DFT results

Compound  Symmetry  System  Functional  Remark  Result
O-doped SiGe (F-43m, 7.3×10²⁰ cm⁻³, 3.12% of Ge sites substituted)  -  ordered alloy, periodic array of neutral dopants, at the undoped r2SCAN lattice, site symmetry mm2, no spin-orbit coupling  HSE06 on r²SCAN geometries  not checked against measurements; other states lie between the host-like edges  computed change in the gap between the host-like VBM and CBM on doping 0.088 eV; computed occupied–unoccupied gap of the doped cell on the sampled k-grid 0.405 eV
non-polar orthorhombic (Pbcn) Hf0.5Zr0.5O2 with Ti on 12.5% of the cation sites  -  clamped to the polar phase's (001) plane at -2% biaxial strain, in its own lowest orientation, one quasi-random Hf14Zr14Ti4O64 cell  r²SCAN+rVV10  -  volume per cation 35.52 Å^3; average in-plane normal stress, (σ1 + σ2)/2, tension positive -1.6 GPa
amorphous In-Ga oxide (In:Ga = 1:1)  -  O atom (bonded to 2 In and 2 Ga; 3.87 Å from the defect) at interstitial H (charge +1; as a hydroxyl; nearest metals Ga at 2.4 Å, Ga at 2.4 Å, In at 2.8 Å, In at 2.9 Å and Ga at 3.0 Å)  r2SCAN  not checked against measurements; a learned potential made the glass; includes a lasting rearrangement of the glass; without the cell's charged background, about 0.2 eV higher per unit of positive charge; with the core hole its sign may differ  initial-state ΔBE(O 1s) vs. the O mean in the defect-free film 0.51 eV; initial-state chemical shift of the O 1s XPS binding energy from the same atom's defect-free value 0.01 eV
diamond cubic Si  Fd-3m  Ga on Si's site next to Zn on Si's site, net spin 1 μB at charge 0 and 0 μB at charge -1  DD-r²SCAN  depends on the cell's size; from an extrapolated curve; such barriers missed their lab check, and real ones can be far lower  electron capture barrier Eb (classical, CCD, initial charge state q = 0) 1.58 eV; height of the crossing point above the initial-state minimum in the configuration coordinate diagram, hole capture at q = -1 0.51 eV
reaction CoCp2* → Co(Cp)* + (Cp)* on Co/Si-terminated CoSi(100) precovered with 14.1 Si per nm²  -  simulation cell of 1.56 nm² in the surface plane  RPBE//rev-vdW-DF2  the clean surface's value is doubtful; DFT didn't follow the whole path; it binds differently on the clean surface  ΔETS relative to the clean surface (gas-phase reference for both) 0.15 eV
β-Si₃N₄(0001) surface with 6.0 OH/nm² and 6.0 NH/nm²  -  reaction O-H* + WF6 → O-WF5* + HF (first ligand exchange), periodic cell with a 1.50 nm² cross section  r²SCAN+rVV10  other bonds change too  zero-point correction to the barrier height measured from the adsorbed reactants -0.12 eV
bare, distorted (100) surface of cubic TaN  -  surface Ta atom (bonded to 5 N, and to 2 C of the adsorbate; 0.6 Å below the adsorbate-free surface's top heavy atom) beside intact adsorbed MgCp2, surface concentration Γ = 0.65 nm⁻²  r²SCAN+rVV10  the thin slab distorts; the surface is metastable, as it has a lower form; partly dissociated, with a bond stretched by over 18%  shortest Ta–N bond 2.19 Å; longest Ta–N bond 2.24 Å; distance from Ta to the nearest C atom of the adsorbate 2.77 Å; longest Ta–C bond length to the adsorbate 2.85 Å
a bilayer of WSSe (Se-W-S from the bottom) on WSSe (S-W-Se from the bottom) midway between AbA BcB and AbA CaC stacking  -  at -2% biaxial strain, sites lettered from the bottom, anions in capitals  HSE06-D3(BJ) on r²SCAN+rVV10 geometries  not checked against measurements; sensitive to the layer spacing, which this method didn't relax  stacking energy relative to AbA BcB 25.36 meV per unit cell
α-Al₂O₃(0001), hydroxylated, 15.3 bridging OH groups/nm²  -  reaction O-H* + (O)2SiHCl* → (O)3SiH* + HCl (later ligand exchange; following O-H* + SiHCl3 → O-SiHCl2* + HCl and then O-H* + O-SiHCl2* → (O)2SiHCl* + HCl; the grafted Si is bonded to two O of the surface), 1.37 nm² slab cell  ωB97M-V//r²SCAN+rVV10  r2SCAN+rVV10 missed its lab check on barriers; the saddle covers only part of the step  activation barrier, largest rise from a minimum to a saddle 0.79 eV; max(Ej − Ei) over all states i and later states j of the reaction path, including the desorbed state 0.88 eV
oxidative addition reaction NiCl₂ + CH₃OH → NiH(CH₃O)Cl₂ in the gas phase  -  -  PBE0-D3(BJ)//ωB97X-D3(BJ)  the same calculation in ωB97M-V missed its lab check on transition metals' reaction enthalpies; a species has a lower, rearranged form; a species is a high-lying triplet, not what would really form  ΔHr(T = 298 K) 212.0 kJ/mol
amorphous-phase Ga₂O₃  -  O atom (bonded to 3 Ga; 3.82 Å from the defect) at an O vacancy holding two H (charge 0; as two H on metals; the missing O was bonded to 3 Ga; nearest metals Ga at 1.8 Å, Ga at 1.9 Å, Ga at 2.0 Å, Ga at 2.8 Å and Ga at 3.2 Å)  r2SCAN  not checked against measurements; a learned potential made the glass; with the core hole its sign may differ  initial-state ΔBE(O 1s) vs. the O mean in the defect-free film -0.18 eV; initial-state chemical shift of the O 1s XPS binding energy from the same atom's defect-free value 0.02 eV
N on O's site near the interface of amorphous SiO2 on amorphous InGaZnO4  -  6.5 Å into the amorphous InGaZnO4 from interface 1, at a site bonded to 1 Ga + 1 In + 1 Zn  HSE06  one site in one model; includes a wider rearrangement of the stack; not converged with the cell's size; an unsure charge correction; this method missed its lab check  effective U for charge state +3 -0.63 eV
polar Pca2₁ Hf₀.₇₅Zr₀.₂₅O₂ containing Mg on 3.12% of cation sites together with compensating O-site vacancies on 1.56% of O sites  -  σ = 0, Hf₂₃Zr₈MgO₆₃ SQS (one configuration), homogeneous P reversal through Pbcm, O anions traversing the metal planes  r2SCAN  the same calculation in r2SCAN+rVV10 missed its lab check; real films switch at far lower fields  ideal coercive field from the steepest point of the switching energy profile, forward 17.1 MV/cm; theoretical intrinsic coercivity from the steepest slope of the polarization-reversal path, backward 17.3 MV/cm
aminated (001) surface of monoclinic HfO₂ with 3.8 bridging NH₂ and 3.8 bridging OH groups per nm²  -  surface Hf atom (bonded to 6 O, and to O of the adsorbate; 1.6 Å below the adsorbate-free surface's top heavy atom) beside reacted atomic O (turned into H2NO (with NH2 from the slab, on Hf)), surface concentration Γ = 0.95 nm⁻²  PBEsol ΔSCF on r²SCAN+rVV10 geometries  its lab check passed, but had no case like this; the surface is metastable, as it has a lower form; other products may be lower; less sure for a transition metal in a compound  Hf 4f7/2 binding energy shift relative to the substrate peak -0.01 eV
indium zinc oxide (amorphous, 2 In per 1 Zn)  -  nearest metal to an H on metal at an O vacancy holding one H (charge +1)  HSE06 on r²SCAN geometries  such values missed their lab check, which had only other elements; a learned potential made the glass; some sites aren't minima in HSE06; some sites include a lasting rearrangement of the glass  ¹¹⁵In NMR quadrupolar coupling magnitude abs(C_Q), averaged over 17 In sites 213 MHz; lowest absolute value of C_Q(¹¹⁵In) across 17 sites occupied by indium 122 MHz; ¹¹⁵In C_Q magnitude (max. of 17 In sites) 366 MHz; 1σ scatter of absolute ¹¹⁵In C_Q values over 17 sites occupied by In 61 MHz; ¹¹⁵In NQCC magnitude abs(C_Q), averaged over the 12 sites where it is bonded to 4 O and 1 H 204 MHz; ¹¹⁵In NQCC magnitude abs(C_Q), averaged over the 5 sites where it is bonded to 5 O and 1 H 235 MHz
vitreous Na₂Si₂O₅  -  one Ar atom, at one cell's bottleneck, in a ring of 4 Na, 3 Si and 7 O atoms, centred 0.98 Å from the nearest atom of the undisturbed glass, closest contact Ar to O 2.71 Å, at the transition state  r²SCAN+rVV10  a learned potential made the glass; bonds of the glass change  highest harmonic vibrational wavenumber of the guest in the rigid glass 200 cm⁻¹; 2nd highest harmonic normal-mode frequency of the gas species with the glass network fixed 100 cm⁻¹